- InGaZnO4 (amorphous, low density, 5.24 g/cm³), Zn atom (bonded to 4 O; 3.88 Å from the defect) at interstitial H (charge -1; as H on metal; nearest metals Zn at 1.6 Å, Zn at 1.8 Å, Zn at 3.3 Å, Ga at 3.4 Å and Ga at 3.7 Å): LAK on r2SCAN geometries (remark: such values missed their lab check; a learned potential made the glass; usually not the lowest form at this charge) QCC C_Q for Zn-67 35.7 MHz